Compound & Space group & System & Theory & Result \\
\hline
EuSr & No. 65 & strained +4.5% in shear between [010] and [001] & DFT (PBEsol) & D(E) averaged from about 0.4 eV below to about 0.4 eV above E_F 2.198 states/eV per atom; max. atomic spin moment m_s 7.116 μB; total energy per atom referenced to zero strain 0.547 meV atom⁻¹; σ_shear 0.094 GPa \\
ordered In0.5GaAl0.5O3 & No. 146 & (0001) biaxial strain, ε = -3% & DFT-LDA & m_e* 0.26 m_e \\